Simulation summary

When a pair made of a Cu atom occupying a Ga lattice site and a Ga antisite on the As site in ZB GaAs (lowest-energy configuration for each charge state) is calculated with HSE06 (remark: the spin is unsure), the transition level ε(0/−) measured from the VBM is 0.48 eV, the pressure derivative of the (0/-1) level position above the valence-band maximum is -25 meV/GPa and the linear pressure coefficient of E_CBM − ε(0/-1) is 142 meV/GPa.